RbBrF6 (R-3) | SevenNet-l3i5 (machine-learned potential) | formation energy -1.60 eV per atom